Calculated properties

We ran r2SCAN ΔSCF on r2SCAN+rVV10 geometries on a C atom (in a molecule with no bond to the surface; bonded to 3 H and Si; 1.5 Å above the adsorbate-free surface's top heavy atom) of intact adsorbed SiMe3(OMe) on Ru(0001), with a quarter layer of O in hcp hollows (2×2) (coverage 0.99 per nm²) (remark: its lab check passed, but had no case like this) and found that its C 1s core-level binding energy relative to EF (calibrated against one experimental peak) is 283.82 eV. When a C atom (bonded to H, O and 2 C; one of 4 alike) of intact adsorbed Ti(OiPr)4 on clean NiSi(010) (Pnma setting, b the shortest axis) (θ = 0.44 nm⁻²) is calculated with RPBE ΔSCF on r2SCAN+rVV10 geometries (remark: its lab check passed, but had no case like this; the thin slab distorts; the surface is metastable, as it has a lower form; partly dissociated, with a bond stretched by over 18%), the C 1s core-level binding energy relative to EF (calibrated against one experimental peak) is 286.62 eV. When a C atom (bonded to H, C and S; one of 2 alike) of intact adsorbed thiophene on pristine anatase TiO₂(101) (θ = 0.86 nm⁻²) is calculated with HSE06 ΔSCF on r2SCAN+rVV10 geometries (remark: its lab check passed, but had no case like this), the C 1s binding energy (referenced to the vacuum level of the adsorbate-free surface, calibrated to one measured line) is 290.33 eV. When a C atom (bonded to 4 C) of intact adsorbed dicobalt hexacarbonyl tert-butylacetylene on bare, unpassivated (001) surface of the C54 polymorph of TiSi₂ (θ = 0.64 nm⁻²) is calculated with r2SCAN ΔSCF on r2SCAN+rVV10 geometries (remark: its lab check passed, but had no case like this; the thin slab distorts; the surface is metastable, as it has a lower form; partly dissociated, with a bond stretched by over 18%; a charge-transfer final state, so the main line may lie higher), the C 1s core-level binding energy relative to EF (calibrated against one experimental peak) is 285.19 eV.